First-principles data

Compound & Symmetry & System & Theory & Remark & Result \\
\hline
gaseous MoH(OSiF(OSiH3)2)Cp2 & - & - & ωB97X-D3(BJ) & - & dipole moment 6.06 D \\
amorphous In-Ga-Zn oxide (In:Ga:Zn = 5:1:6) & - & H atom (neighbours In at 1.82 Å (which has 4 O), Zn at 2.17 Å (4 O), In at 2.42 Å (5 O); nearest O at 2.40 and 2.55 Å) at an O vacancy with one H 2.4 Å away (charge -1; as H on metal; the missing O was bonded to 1 In and 2 Zn; the metals nearest to the vacant site are Zn at 1.5 Å, Zn at 1.6 Å, In at 2.4 Å, Zn at 2.8 Å and Zn at 2.9 Å) & LAK on r²SCAN geometries & such values missed their lab check, which had only other elements; a learned potential made the glass; it may ionize in a larger cell; metals trap two of the electrons, and in HSE06 such forms are almost never as stable as charge +1 & quadrupole coupling C_Q of ²H 0.041 MHz; field-gradient asymmetry η 0.05 \\
reactant complex of the gas-phase oxidative addition IrCp + HI → IrHCpI & - & triplet electronic state & r²SCAN-D4//ωB97X-D3(BJ) & not checked against measurements; strong spin-orbit coupling is left out & enthalpy at 298 K relative to the separated reactants -130.8 kJ/mol \\
the aqueous cleavage of the Si-O bond of SiF3-OSiH3 (a cluster model of SiO2) by acid hydrolysis with H3O⁺ & - & 6 further explicit waters, etchant at 1 mol/L, associative path & r²SCAN-D4/SMD//B3LYP-D4 & this method missed its lab check; probably too high, as the hydronium must stay beside the bond & Gibbs energy of the reactant complex relative to the separated reactants (25 °C) 25.2 kJ/mol; Gibbs energy of the first transition state relative to the separated reactants (Si-O forms, 25 °C) 34.5 kJ/mol; Gibbs energy of the first intermediate relative to the separated reactants (adduct, 25 °C) 20.1 kJ/mol; Gibbs energy of the second intermediate relative to the separated reactants (adduct, 25 °C) 16.6 kJ/mol; Gibbs energy of the third transition state relative to the separated reactants (H transfer, 25 °C) 29.7 kJ/mol; Gibbs energy of the third intermediate relative to the separated reactants (adduct, 25 °C) 31.7 kJ/mol \\
one Re atom on free-standing monolayer 1H-MoS2 with Nb in place of one Mo & - & - & r²SCAN+rVV10 & this method missed its lab check; a lower state that displaces an atom of the sheet isn't counted & binding energy (at its deepest site, against the free atom, positive if bound) 3.77 eV; energy relative to bulk Re (at its deepest site) 4.19 eV; energy relative to an adatom on the pristine sheet (at its deepest site) -2.08 eV \\
wurtzite ZnO & P63mc, hexagonal & defect pair of substitutional N on the O site and substitutional Na on the Zn site (N_{O}–Na_{Zn}), C1 geometry, q = +2 & RPBE at r²SCAN's lattice & - & bond length N-O (at the defect) 1.265 Å \\
V_As near the In0.5Ga0.5P/GaAs(001) interface, with the In0.5Ga0.5P pseudomorphic & - & depth 2.1 Å in GaAs from interface 1, 4 Ga nearest neighbours & TASK & one site in one model; the same calculation in HSE06 missed its lab check & transition level above valence band of GaAs (+1/-1) 0.66 eV \\
aqueous cleavage of the B-O bond of B(OH)F-OSi(OH)3 (a cluster model of borosilicate glass) by F⁻ with NH4⁺ & - & microsolvated by 3 additional H2O, c(preassociated etchant) = 1 mol/L, associative path & PBE0-D3(BJ)/SMD//B3LYP-D4 & this method missed its lab check; no saddle was found, so a constrained structure stands in for it & Gibbs energy of the third transition state relative to the separated reactants (B-O breaks, 25 °C) 48.7 kJ/mol \\
quartz (SiO2) & P3221, trigonal & defect pair of substitutional Hf on the Si site and substitutional Sn on the Si site (Hf_{Si}–Sn_{Si}), charge -1, spin 1/2, about C1 symmetry, nucleus: O with 2 Si at 1.61 to 1.62 Å, 3.14 Å from the atom with the most spin & HSE06 hybrid DFT & a lower, rearranged state exists & principal ¹⁷O hyperfine value (smallest in size) -36.4 MHz; principal ¹⁷O hyperfine value (middle in size) -36.5 MHz; principal ¹⁷O hyperfine value (largest in size) -48.5 MHz; core-polarization part of the isotropic ¹⁷O hyperfine coupling 2.41 MHz \\
p(2×2) asymmetric-dimer phase of clean Si0.5Ge0.5(100) & - & O atom (bonded to O, and to Ge of the surface) of intact adsorbed O3, coverage = 0.82/nm2 & HSE06 ΔSCF on r²SCAN+rVV10 geometries & not checked against measurements; one random arrangement of the alloy; at best metastable, as a reacted form is lower; less sure, as electrons probably drifted into a level that the hole pulls down & core-level O 1s binding-energy shift (relative to O bonded to O in gaseous O3) -5.05 eV \\
the reaction Ni(CH2CHCH2)(Cp)* → Ni(cyclo[CCHCHCHCH])(CH2CHCH2)* + H* on Ni(111) & - & - & harmonic transition-state theory on optB88-vdW//rev-vdW-DF2 & the same calculation in rev-vdW-DF2 missed its lab check on barriers; an adsorbate's ring lies on the surface, and has nearly left its metal & log10 of the backward rate constant in s⁻¹ (300 °C, per site at unit coverages) -5.6 \\
a Ge vacancy near the interface of HfO2/SiO2 on Si0.5Ge0.5(001) strained to Si & - & 1.7 Å into the Si0.5Ge0.5 from interface 1, the upper (001) face of Si0.5Ge0.5 against SiO2, at a site bonded to 4 Si & HSE06 hybrid DFT & one site in one model; this method missed its lab check & isotropic Si-29 hyperfine coupling of the atom with the most spin (charge state -1) -511.8 MHz \\